Computed values

HSE predicts that Al2InP3 (P3m1) has a calculated smallest direct gap of 2.539 eV.

r²SCAN predicts that Al2GaPAs2 (P3m1) (-0.75% strain applied along the [0001] axis) has a calculated smallest direct gap of 1.888 eV.